{"compound": "Ac₂Cd₂AsPO₂", "space_group": "Imma", "method": "rSCAN", "remark": "doubtful: it includes the strain energy of another functional's geometry", "energy of mixing from AcCdPO and AcCdAsO in the P4/nmm structure [meV/atom]": 1.531}